DFT results

With HISS, we obtain for interstitial C atom in the vicinity of the a-Al2O3/a-InGa3Zn2O8 interface (0.8 Å into the amorphous InGa3Zn2O8 from interface 2, bonded to 1 Ga + 2 O at charge +2, bonded to 1 Ga + 1 In + 1 O at charge 0) (remark: one site in one model; a metastable level in HSE06; the glass itself may hold the carrier; the same calculation in HSE06 missed its lab check) a transition level above valence band of amorphous InGa3Zn2O8 (+1/0) of 3.56 eV.

Calculations on interstitial O atom in the vicinity of the a-HfO2/a-InGa3Zn2O8 interface (2.5 Å from interface 1 inside amorphous HfO2, coordinated by 2 Hf + 1 O in the +2 charge state and by 3 Hf + 1 Zn in the -2 state) with r2SCAN (remark: one site in one model; the glass itself may hold the carrier; includes a wider rearrangement of the stack; the defect moves or rebonds away from this site; the same calculation in HSE06 missed its lab check) yield a transition level above valence band of amorphous InGa3Zn2O8 (0/-2) of 1.49 eV.